Computed values

formula; space group; theory; result
tetragonal MgBePb2P4; I-4, No. 82; PET-OMat-S (machine-learned potential); "GH 29.26 GPa; Hill-averaged Young's modulus 74.83 GPa; elastic tensor component C11 78.89 GPa; elastic tensor component C12 43.83 GPa; elastic tensor component C13 43.47 GPa; elastic tensor component C33 88.56 GPa"
trigonal CaGeSeO6; P312, No. 149; GGA-PBEsol; "GH 64.11 GPa; Hill-averaged Young's modulus 163.6 GPa; elastic tensor component C11 287.8 GPa; elastic tensor component C12 117.2 GPa; elastic tensor component C13 56.47 GPa"